Compound  Case  Theory  Remark  ΔE_seg of the lowest-energy segregation site vs. the most stable bulk Rh site (negative = favourable) [eV]
cobalt at the (001) twist boundary (Σ5) of fcc rhodium  GB solute coverage = 1.38 atoms nm⁻²  DFT-PBEsol  the same calculation in r2SCAN missed its lab check  -0.14